DFT results

* tetragonal PbTiO3 (P4mm), interstitial Pt: HSE06 (remark: this charge state isn't settled) d_NN(Pt–O) at q = +4 2.01 Å, d_NN(Pt–O) at q = +2 2.00 Å
* cubic Sc2O3 (Ia-3, no. 206), Pt_Sc, on the 24d site with 6 O neighbours at a mean 2.12 Å: HSE06 d_NN(Pt–O) at q = +3 1.88 Å, off-centre displacement of the Pt atom at charge +3 0.00 Å, d_NN(Pt–O) at q = +2 1.96 Å, off-centre displacement of the Pt atom at charge +2 0.03 Å, d_NN(Pt–O) at q = +1 2.03 Å, off-centre displacement of the Pt atom at charge +1 0.06 Å
* normal spinel MgAl2O4, Pt_Mg: r2SCAN d_NN(Pt–O) at q = -1 1.98 Å, off-centre displacement of the Pt atom at charge -1 0.54 Å, d_NN(Pt–O) at q = -2 1.94 Å, off-centre displacement of the Pt atom at charge -2 0.82 Å